DFT results

Crystal	Symmetry	Case	Method	Remark	Result
4H-SiC	P63mc	F on C's site next to Ga on Si's site, in its lowest form at each charge	HSE06	not checked against measurements	(0/2+) thermodynamic transition level above the valence band edge 1.59 eV; shift per unit pressure of the (+2/0) defect level measured from the valence band edge, E_T − E_V 3 meV/GPa; d(E_C − E_T)/dp, +2/0 level -1 meV/GPa
otherwise adsorbate-free AlN(10-10) surface	-	reaction H2(g) + C2H5* → H* + C2H6(g) (exchange with a surface group; the molecule's H atom bonds to the surface group's C atom, and the rest of the molecule stays on the surface) at a surface Al atom, neighbouring N capped by H, 1.23 nm² simulation cell	transition-state theory on HSE06-D3(BJ)//r²SCAN+rVV10	not checked against measurements	log10 of the number of barrier crossings per second per free site from the gas at 1 Torr, 1100 °C 1.1; log10 of the number of barrier crossings per second per free site from the gas at 1 Torr, 1350 °C 1.5; log10 of the number of barrier crossings per second per free site from the gas at 1 Torr, 1600 °C 1.8
alpha-alumina	#167	In_Al defect, total spin moment of 1 μB in the -1 charge state and 0 μB in the -2 charge state	HISS	one charge is never the lowest (negative U); such barriers missed their lab check, and real ones can be far lower	classical thermal barrier for electron capture from the 1D configuration-coordinate model, starting charge state -1 0.01 eV; ΔE_b for e⁻ capture (Marcus), initial charge state -1 0.02 eV
amorphous HfO2 surface model (OH coverage = 6.7 nm⁻²)	-	band of the bend of OH bonded to two Hf (mixed with the Hf-O stretch of OH bonded to two Hf; the 4th highest in wavenumber of 4 such; one mode per cell) at the reacting site after the step O-H* + HfCl4 → O-HfCl3* + HCl, computational cell 1.2 nm² in area	PBEsol	not checked against measurements; one small patch, and a learned potential made the glass; the product may have lower forms; rough, from few k-points	total in-plane IR intensity per cell (both components added) 1.5 km/mol
gas-phase reaction ReCp(CO)2(NCMe) → ReCp(CO)2 + MeCN	-	NCMe: acetonitrile	a collision-limit estimate on ωB97M-V//PBE0-D3(BJ)	not checked against measurements	log10 of an upper bound on the high-pressure rate constant in s⁻¹ at 200 °C -0.4; log10 of an upper bound on the high-pressure rate constant in s⁻¹ at 300 °C 2.8
reaction HfCp2(NH)* → HfCp2* + NH* on Hf/N-terminated HfN(100)	-	-	harmonic transition-state theory on RPBE//rev-vdW-DF2	the barrier may be far too high, as the path may not begin at the reactant's lowest pose	log10 of the reverse rate constant in s⁻¹ at 300 °C, per site at unit coverages 5.6
bare Ir(111) substrate	-	ordered monolayer of the alkyne C20H38 (R-C≡CH → RCC* + ½ H2, R = octadecyl), 4.49 molecules/nm², 2 per cell	r²SCAN+rVV10 on rev-vdW-DF2 geometries	this kind of calculation missed its lab check; such changes were mostly too negative	work-function modification Δϕ due to the coating -2.25 eV
three-coordinated Si defect (2 × Si, 1 × O neighbors) near the interface of Si(001) with HfO2	-	0.4 Å into the Si from interface 1, the upper (001) face of Si against HfO2, total charge 0, reaction: Si• + HCl → Si-Cl + H	r²SCAN+rVV10	one path at one site in one model; the released atom ends up bonded, not free; the start was held apart, and is no minimum; the path dips below its end; the products have a lower arrangement; not checked against measurements	ΔE_rxn -0.88 eV
cubic purple plague	#225	Br bound to the Au vacancy, Br coordinated by 8 Al, vacancy formation energy included, Br referenced to Br2 gas and removed Au to elemental Au	PBEsol on rescaled r²SCAN geometries	not checked against measurements	E_sol (no ZPE) 2.75 eV; solution energy E_sol with r²SCAN ZPE 2.75 eV
cubic TiRu	#221	Zr_Ti defect	RPBE on r²SCAN geometries	not checked against measurements	solution energy of Zr relative to bulk Zr and bulk Ti 0.51 eV
Ge impurity at the hcp-Ru Σ13(31-40)[0001] STGB	-	Ru substitutional site, 0.9 Å off the boundary plane, 1 solute/0.83 nm²	r2SCAN	this method missed its lab check	segregation energy relative to a substitutional site in bulk Ru (negative = favorable segregation) -0.59 eV
diamond (Fd-3m) with B on 0.781% of the C sites (1.4×10²¹ cm⁻³)	-	periodic array of neutral dopants, at the undoped r2SCAN lattice, no spin-orbit coupling	TASK on r²SCAN geometries	not checked against measurements	energy shift of the top of the valence band on doping, with the cores of the host atoms lined up 0.164 eV; band-unfolding weight of the VBM state 95 %; percentage contribution of boron to the valence band maximum (VBM) 2.7 %; ΔE_CBM (doped minus undoped, host cores aligned) 0.064 eV; Bloch character retained by the conduction band edge 99 %; proportion of the CBM wavefunction residing on B 0.4 %
interstitial Ga near the interface of amorphous SiO2 on amorphous InGaZnO4 (model 2)	-	2.3 Å into the amorphous SiO2 from interface 2, bonded to 5 O at charge +3, bonded to 1 O at charge +1	HSE06	one site in one model; one charge is only metastable; not converged with the cell's size; an unsure charge correction; its depth differs with its charge; this method missed its lab check; includes rebonding	charge transition level above the a-InGaZnO4 VBM for +2 → +3, at the fixed geometry of the initial charge state 0.28 eV; ionic relaxation energy in charge state +3 after a vertical transition from charge state +2 3.67 eV; ΔQ between the relaxed geometries of charge states +3 and +2 27.5 amu^½ Å
glassy ZrF4	-	reaction Zr* + 4 F* + SiBr4(g) → Zr vacancy + ZrF3Br(g) + SiFBr3(g) at a top Zr atom (originally bonded to 6 F), periodic surface cell, 1.39 nm² in area	r²SCAN+rVV10	this method missed its lab check on which materials etch; one site of one small amorphous model	overall ΔE per removed atom 2.60 eV
a-InGaZnO4 surface with an areal OH density of 6.9 × 10¹⁴ cm⁻²	-	reaction O-H* + AlEt3 → O-AlEt2* + C2H6 (first ligand exchange), simulation box cross-sectional area: 1.16 nm2	HSE06-D3(BJ)//r²SCAN+rVV10	one patch of a glass that a learned potential made	vacuum-referenced LUMO level of the slab after the step and desorption of any gaseous product -4.20 eV
the reaction Al(Me-amd)Cl* → AlCl* + Me-amd* on Al-terminated Ni2Al3(10-11)	-	Me-amd: N,N'-dimethylacetamidinate	rev-vdW-DF2	-	breaking Al-N bond distance at the TS 2.65 angstrom; imaginary frequency of the transition state (magnitude, rigid slab) 101 1/cm; transition-state net Bader charge of the adsorbate -1.40 e; ZPE correction to E_a,fwd 0.01 eV
hexagonal niobium diboride	#191	interstitial tungsten diffusion	r2SCAN	-	local magnetic moment on W in the transition state 0 Bohr magnetons; relaxation volume at the saddle point 30.4 Å³; shortest W-B interatomic distance at the saddle point 2.15 angstrom; shortest W-Nb interatomic distance at the saddle point 2.56 angstrom
amorphous In-Ga-Zn oxide (In:Ga:Zn = 3:1:2)	-	Ga atom (bonded to 4 O; 3.66 Å from the defect) at an O vacancy holding one H (charge +1; as H on metal; the missing O was bonded to 1 In and 2 Zn; nearest metals Zn at 1.9 Å, Zn at 2.0 Å, In at 2.1 Å, In at 3.3 Å and Ga at 3.4 Å)	LAK on r²SCAN geometries	such values missed their lab check; a learned potential made the glass	C_Q (e²qQ/h) of ⁷¹Ga -10.2 MHz
zinc-blende InSb	F-43m	Pb on In's site	r²SCAN+rVV10 with HSE06 band edges	this method missed its lab check	q_max (stable charge states) 1 e; q_min (lowest stable charge state) 0.00 e
substitutional aluminum at the Hf site in the 180° polarization domain wall lying on (010) in Pca2_1 HfO2	-	tetragonal pattern not reversed, polar layers in register, biaxially strained -1% across the polar axis, charge -1, defect at (0, 0, 0) of the non-polar parent's unit cell, 53 Å² of wall per defect	LDA on r²SCAN+rVV10 geometries	not checked against measurements; the wall slides freely from some places; the wall is held partway through a step, so it depends on the defects' spacing; uncorrected for its images' field, which can attract the wall	defect-to-DW binding energy (positive means attraction) 0.311 eV
an adatom of In on free-standing monolayer PdSe2 (pentagonal)	-	-	HSE06	such sites, shapes and spins missed their lab check	h_In above the outer atomic plane (q = 0) 1.49 angstrom; Bader charge of the In atom in charge state 0 0.63 e; total spin moment, charge state -1 0.0 Bohr magnetons; minimum In–Se distance for defect charge -1 2.77 angstrom; h_In above the outer atomic plane (q = -1) 1.34 angstrom; Bader charge of the In atom in charge state -1 0.55 e
the gas-phase dissociative electron attachment e⁻ + MoO2Cl2(thf) → MoOCl2(thf)⁻ (as loosely held pieces) + O	-	thf: tetrahydrofuran	ωB97M-V//ωB97X-D3(BJ)	not checked against measurements	thermochemical threshold E_th(0 K) 3.82 eV
vacant O site near the interface of SiO2 on the (001) surface of Si0.75Ge0.25 strained to Si	-	2.0 Å into the amorphous SiO2 from interface 1, total charge 0, reaction: Si-Si + HCl → Si-Cl + H-Si	r2SCAN	one path at one site in one model; may include a change elsewhere in the stack; not checked against measurements	activation energy of the forward reaction 0.93 eV; activation energy for the reverse reaction, E_a,r 2.26 eV; ΔE_rxn -1.34 eV
cubic boron arsenide	#216	substitutional Fe on the B site at the As-core 30° Shockley partial, Burgers vector 1/6⟨112⟩, line along ⟨110⟩, glide plane (111), core structure: glide set, with its core atoms paired along the line, one defect per 13.5 Å of line	r2SCAN	-	d_NN(Fe) at the dislocation core, q = -2 2.24 angstrom; Löwdin charge on Fe at the dislocation core in charge state -2 0.78 e; m_Hirshfeld(Fe) at the dislocation core, q = -2 2.55 Bohr magnetons; distance r from the core center, most stable site, charge state -2 1.5 angstrom; excess Voronoi volume of its most stable site in the clean dislocation core, for charge state -2 -0.2 %